First-principles data

Calculations on N on Ge's site next to interstitial F in diamond-cubic Ge (Fd-3m) (at the measured lattice, charge 0) with r²SCAN (remark: such values missed their lab check; one k-point can split like atoms by about 0.3 eV) yield an initial-state Ge 2p binding-energy shift from the perfect crystal (one atom 2.0 Å from the defect's centre) of 0.46 eV, an initial-state Ge 2p binding-energy shift from the perfect crystal (one atom 2.2 Å from the defect's centre) of 0.40 eV, an initial-state Ge 2p binding-energy shift from the perfect crystal (one atom 2.3 Å from the defect's centre) of 0.37 eV, an initial-state Ge 2p binding-energy shift from the perfect crystal (one atom 3.0 Å from the defect's centre) of 0.17 eV, an initial-state Ge 2p binding-energy shift from the perfect crystal (one atom 3.6 Å from the defect's centre) of 0.11 eV and an initial-state Ge 2p binding-energy shift from the perfect crystal (one atom 3.7 Å from the defect's centre) of 0.13 eV.
Calculations on O(i)-H(i) in zinc-blende Si0.5Ge0.5 (ordered alloy, q = -1) with r²SCAN (remark: such values missed their lab check; one k-point can split like atoms by about 0.3 eV) yield an initial-state Ge 2p binding-energy shift from the perfect crystal (one atom 2.0 Å from the defect's centre) of -0.41 eV, an initial-state Ge 2p binding-energy shift from the perfect crystal (mean over 2 atoms 2.9 Å from the defect's centre) of -0.60 eV, an initial-state Ge 2p binding-energy shift from the perfect crystal (one atom 3.2 Å from the defect's centre) of -0.81 eV, an initial-state Ge 2p binding-energy shift from the perfect crystal (mean over 2 atoms 3.8 Å from the defect's centre) of -0.20 eV and an initial-state Ge 2p binding-energy shift from the perfect crystal (one atom 4.5 Å from the defect's centre) of -0.19 eV.